| compound | symmetry | system | theory | remark | result |
|---|---|---|---|---|---|
| BeCd2Te2Se | Cm | - | PET-MAD-S 1.6 (machine-learned potential) | - | mean atomic volume 28.8 Å^3/atom |
| Hf3CoNi2Si3 | P3m1 | - | r2SCAN | - | cell parameter a 3.938 Å; unit cell dimension c 10.80 Å; density 9.109 g/cm3; mean distance to the closest neighbouring atom 2.435 Å |
| cesium vanadium nitride (CsVN2) | No. 227 | -0.5% uniaxial strain along [110] | HSE06 | - | computed band gap E_g 1.26 eV |
| HfZr2S3Se3 | Cm | +0.8% biaxial strain in the (001) plane | r2SCAN+rVV10 | - | direction-averaged hole mass m_h (harmonic mean) 0.726 m₀ |
| intermetallic TiCu2Ga5 | No. 139 | -0.5% biaxial strain in the (001) plane | PBEsol | - | mean atomic volume 14.3 Å^3/atom |
| ordered Zr0.75Ti0.25S2 | No. 65 | - | BEEF-vdW | - | formation energy -1.43 eV per atom |
| tungsten carbide (WC) | No. 194 | on the lattice of WN | r2SCAN | - | DOS near E_F (about ±0.2 eV) 0.266 states/eV per atom |
| intermetallic Y3PdCd2 | No. 164 | - | PBEsol | - | DOS near E_F (about ±0.2 eV) 0.621 states/eV per atom |
| UCoGa5 | P4/mmm | +1.5% biaxial strain in the (001) plane, other dimensions held | HSE06 | - | DOS near E_F (about ±0.2 eV) 0.337 states/eV per atom; energy relative to the unstrained structure 6.135 meV per atom; direction-averaged in-plane stress σ_ip (positive for tension) 3.817 GPa |
| intermetallic Ni3Rh3Al2 | No. 47 | - | MACE-MPA-0 (machine-learned potential) | - | mean atomic volume 12.7 Å^3/atom |
| C4H8N10O8 | P-1 | at 3 GPa | DD-RSH-CAM | - | computed band gap E_g 5.23 eV |
| barium gold oxide (BaAu2O2) | No. 141 | - | HSE06 | - | computed smallest direct gap 2.686 eV |
| intermetallic TiIrCoCu | No. 216 | - | r2SCAN | - | DOS near E_F (about ±0.2 eV) 0.920 states/eV per atom; Fermi-surface average of v_F 2.220 10⁵ m/s; maximum local spin moment 1.444 μB |
| ordered In0.6Al0.4As | No. 166 | - | PET-MAD-S 1.6 (machine-learned potential) | - | bulk elastic modulus 71 GPa |
| cesium niobium sulfide (Cs3Nb2S11) | No. 15 | - | PET-OMAD-S (machine-learned potential) | without LO-TO splitting | highest Γ-point phonon frequency 513 1/cm |
| Bi2CN2O2 | P-3m1 | on the lattice of Y2CN2O2 | r2SCAN0 | - | computed smallest direct gap 4.327 eV |